DFT results

vdW-DF-cx run on Bi2Te3SeCl8 (space group P1) finished: average electron effective mass = 1.67 m0